Computed values

## Sr$_3$In$_8$Ge$_3$ in #71
r²SCAN results
states at the Fermi level: 0.39 per eV per atom

## Sr$_4$Pd$_4$Si in #86
r²SCAN results
interband ε2 (3 eV): 5.8
interband ε2 (5 eV): 4.5

## Zr$_4$NbAu$_3$ in #123
r²SCAN results
plasma frequency: 3.64 eV
rms Fermi velocity: 3.25 ×10⁵ m/s
resistivity times mean free path: 13.0 ×10⁻¹⁶ Ω m²
lowest plasma frequency: 2.66 eV
highest plasma frequency: 4.04 eV
resistivity times mean free path along best axis: 10.6 ×10⁻¹⁶ Ω m²

## Sr2Ga3Si2 in C2/m
r²SCAN results
unscreened plasma energy of free electrons: 3.82 eV
least unscreened plasma energy over polarisations: 2.98 eV
lowest plasmon: 12.82 eV
sunlight absorbed by an opaque piece: 48 %
daylight through a 10 nm film: 22 %
width of hyperbolic range: 0.00 eV